With r²SCAN molecular dynamics, we obtain for a recoiling Mg atom in MgO (space group Fm-3m) (bonded to 6 O, 184-atom cell at 0 K, kicked along [-1 -0.88 -0.23], 42° from pointing at a bonded neighbour, on a line that passes 0.6 Å from the Mg atom 2.9 Å ahead, one trajectory after a recoil of 74 eV) a PE at 33.76 fs, referenced to the perfect lattice of 35.59 eV, a PE at 52.21 fs, referenced to the perfect lattice of 43.99 eV, a PE at 76.34 fs, referenced to the perfect lattice of 43.30 eV, a PE at 114.14 fs, referenced to the perfect lattice of 34.14 eV, a PE at 173.23 fs, referenced to the perfect lattice of 32.02 eV and a PE at 258.32 fs, referenced to the perfect lattice of 25.73 eV. With PBEsol on r²SCAN geometries, we obtain for a recoil event initiated on the boron sublattice of boron nitride (hexagonal BN structure, bonded to 3 N, 192-atom cell at 0 K, at r2SCAN+rVV10's lattice, kicked about 3° off [11-20], 33° from pointing at a bonded neighbour, on a line that passes 0.1 Å from the B atom 2.5 Å ahead, one trajectory after a recoil of 81 eV) (remark: not checked against measurements) a maximum potential energy along the trajectory relative to the perfect crystal of 54.64 eV. Calculations on a recoil event initiated on the arsenic sublattice of aluminium arsenide (space group F-43m) (primary knock-on atom with 4 bonds to Al, given 29.7 eV of kinetic energy along [-0.2 -1 -0.57], 29° from head-on with a bonded neighbor, aimed 1.2 Å wide of the Al atom 2.1 Å ahead, one 144-atom simulation at 0 K) with RPBE on r²SCAN geometries (remark: not checked against measurements) yield a maximum potential energy along the trajectory relative to the perfect crystal of 21.62 eV. Calculations on a recoil event initiated on the molybdenum sublattice of moly disulfide (polytype 2H, knock-on atom with 6 bonds to S, 150-atom box at 0 K, r2SCAN+rVV10 cell parameters, knock-on direction roughly 3° from [0001] and 48° away from heading toward a bonded neighbor, S atom 4.7 Å ahead lying 0.2 Å off the launch axis, initial kinetic energy 15.7 eV, one simulation) with r²SCAN (remark: not checked against measurements) yield a maximum potential energy along the trajectory relative to the perfect crystal of 12.56 eV. Calculations on a recoil event initiated on the sulfur sublattice of tungsten(IV) sulfide (2H, PKA with 3 W neighbours, 150 atoms, T = 0 K, r2SCAN+rVV10 lattice, direction [-1 0.04 0.96 0.42], 4° from the closest bond vector, passing 0.2 Å from the W atom 2.4 Å ahead, one run with E_PKA = 17.2 eV) with RPBE on r²SCAN geometries (remark: not checked against measurements) yield a maximum potential energy along the trajectory relative to the perfect crystal of 15.17 eV. Calculations on a recoil event initiated on the gallium sublattice of gallium monophosphide (space group F-43m) (13.1 eV transferred to an atom coordinated to 4 P, single event, 144 atoms per cell, 0 K, initial momentum along [0.27 -0.77 1], 48° off the direction to a bonded atom, Ga lying 3.8 Å downrange at a lateral offset of 0.9 Å) with RPBE on r²SCAN geometries (remark: not checked against measurements) yield a maximum potential energy along the trajectory relative to the perfect crystal of 9.17 eV. With r²SCAN molecular dynamics, we obtain for a recoil event initiated on the antimony sublattice of aluminium antimonide (space group F-43m) (E_PKA = 13.1 eV, single run, coordination 4 Al, 144-atom box, 0 K, recoil angle ≈3° to [111] and 68° to a PKA-to-neighbor bond vector, impact parameter b = 2.3 Å for Al 4.6 Å ahead) a PE at 7.68 fs, referenced to the perfect lattice of 0.41 eV, a PE at 10.18 fs, referenced to the perfect lattice of 0.64 eV, a PE at 15.28 fs, referenced to the perfect lattice of 1.15 eV, a PE at 23.14 fs, referenced to the perfect lattice of 1.89 eV, a PE at 34.1 fs, referenced to the perfect lattice of 2.99 eV and a PE at 52.11 fs, referenced to the perfect lattice of 5.66 eV. Calculations on a recoiling Te atom in Sb2Te3 (tetradymite structure, bonded to 6 Sb, 140-atom cell at 0 K, at r2SCAN+rVV10's lattice, kicked along [0.09 0.91 -1 -0.23], 41° from pointing at a bonded neighbour, on a line that passes 0.9 Å from the Te atom 4.3 Å ahead, one trajectory after a recoil of 17.2 eV) with r²SCAN molecular dynamics yield a PE at 885.48 fs, referenced to the perfect lattice of 7.66 eV and a PE at 1320.48 fs, referenced to the perfect lattice of 6.10 eV. Calculations on a recoil event initiated on the fluorine sublattice of aluminium trifluoride (α-AlF3 lattice, atom bound to 2 Al, 176-atom simulation cell, 0 K, knock-on along [-0.81 -0.19 1 0.1], 79° from the nearest bond direction, trajectory line passing 0.8 Å from the F atom 3.3 Å in front, single simulation with 35.7 eV given to the recoil) with r²SCAN molecular dynamics yield a PE at 30.11 fs, referenced to the perfect lattice of 17.92 eV, a PE at 44.79 fs, referenced to the perfect lattice of 21.86 eV, a PE at 69.43 fs, referenced to the perfect lattice of 23.29 eV, a PE at 103.52 fs, referenced to the perfect lattice of 19.30 eV, a PE at 151.46 fs, referenced to the perfect lattice of 18.16 eV and a PE at 229.11 fs, referenced to the perfect lattice of 15.00 eV. Calculations on a recoiling O atom in InGaZnO4 (layered, Ga/Zn-ordered structure, axes b < a < c, bonded to 2 Ga and 2 Zn, 182-atom cell at 0 K, kicked along [1 -0.3 -0.75], 42° from pointing at a bonded neighbour, on a line that passes 0.3 Å from the O atom 2.6 Å ahead, one trajectory after a recoil of 24.8 eV) with r²SCAN molecular dynamics (remark: may be off, as a trajectory didn't conserve energy well; may depend on the k-points and the cell's size) yield a PE at 2.6 fs, referenced to the perfect lattice of 1.51 eV, a PE at 3.91 fs, referenced to the perfect lattice of 3.47 eV, a PE at 5.93 fs, referenced to the perfect lattice of 7.46 eV, a PE at 8.1 fs, referenced to the perfect lattice of 10.53 eV, a PE at 12.36 fs, referenced to the perfect lattice of 10.79 eV and a PE at 18.45 fs, referenced to the perfect lattice of 8.66 eV. With r²SCAN molecular dynamics, we obtain for a recoil event initiated on the gallium sublattice of ordered In0.5Ga0.5As (CuAu-ordered ZB, 4 As neighbours, 144 atoms, 0 K, E_R = 8.29 eV along [-0.75 1 0.93], 65° from the nearest bond, 2.0 Å impact parameter at the In atom 3.6 Å ahead, single run) a PE at 653.15 fs, referenced to the perfect lattice of 5.82 eV. With HSE06 on r²SCAN geometries, we obtain for a recoil event initiated on the carbon sublattice of carborundum (space group P6_3mc) (polytype 4H, PKA site: one of the inequivalent sites, coordination: 4 Si, cell: 192 atoms, 0 K, recoil angle: ~3° to [10-10] and 59° to a bonded neighbor's direction, impact parameter: 0.7 Å to Si at 3.5 Å along the recoil axis, recoil energy: 32.6 eV, one trajectory) (remark: not checked against measurements) a maximum potential energy along the trajectory relative to the perfect crystal of 26.85 eV.